Task: estimate the GGA-PBEsol result for CuAu-ordered Ga0.5Al0.5N.
Answer: polycrystalline transverse sound velocity 4.852 km s⁻¹ and ΘD (elastic) 723.6 K

Q: What does GGA-PBEsol give for tetragonal ZrScN2 in P4/mmm?
A: The polycrystalline transverse sound velocity is 5.486 km s⁻¹ and the ΘD (elastic) is 800.0 K.

Q: What does PET-OMAD-S (machine-learned potential) give for cubic ordered Rb0.75K0.25I in Pm-3m?
A: The polycrystalline transverse sound velocity is 1.183 km s⁻¹ and the ΘD (elastic) is 108.7 K.

Q: What does GGA-PBEsol give for rutile GeO2 in P42/mnm (+3% biaxial strain in the (001) plane)?
A: The polycrystalline transverse sound velocity is 4.473 km s⁻¹ and the ΘD (elastic) is 688.1 K.
In the lab, unstrained GeO2 (rutile, P42/mnm) shows a transverse speed of sound of 4.902 km/s (293 K, Hill average of single-crystal elastic constants, ultrasonic pulse) and a Debye temperature of 773.3 K (293 K, from elastic constants, Hill average of single-crystal elastic constants, ultrasonic pulse).

Q: What does GGA-PBEsol give for tetragonal GaAl2AsSb2 in I-4m2?
A: The polycrystalline transverse sound velocity is 2.670 km s⁻¹ and the ΘD (elastic) is 295.3 K.

Task: estimate the AM05 result for cubic K4H3I in Pm-3m.
Answer: polycrystalline transverse sound velocity 2.043 km s⁻¹ and ΘD (elastic) 209.7 K

Q: What does DFT-LDA give for cubic Ba4S3O in Pm-3m?
A: The polycrystalline transverse sound velocity is 2.515 km s⁻¹ and the ΘD (elastic) is 271.5 K.

Task: estimate the GGA-PBEsol result for rhombohedral ordered KO3Br0.5Cl0.5 in R3m.
Answer: polycrystalline transverse sound velocity 2.033 km s⁻¹ and ΘD (elastic) 263.1 K

Task: estimate the GGA-PBEsol result for CuAu-ordered GaP0.5As0.5 in P-4m2 (-3% biaxial strain in the (001) plane).
Answer: polycrystalline transverse sound velocity 3.120 km s⁻¹ and ΘD (elastic) 377.3 K

Task: estimate the PET-OMAD-S (machine-learned potential) result for tetragonal ordered Cs0.5Rb0.5I in P4/mmm.
Answer: polycrystalline transverse sound velocity 1.083 km s⁻¹ and ΘD (elastic) 96.39 K

Task: estimate the optB88-vdW result for tetragonal B2NP in P-4m2.
Answer: polycrystalline transverse sound velocity 8.205 km s⁻¹ and ΘD (elastic) 1290 K

Q: What does PET-OMAD-S (machine-learned potential) give for cubic BaPb3F8 in Pm-3m?
A: The polycrystalline transverse sound velocity is 1.659 km s⁻¹ and the ΘD (elastic) is 214.0 K.